Calculated properties

When WFeO4Cl in P4/nmm is calculated with r2SCAN+U+rVV10, the calculated band gap is 2.71 eV.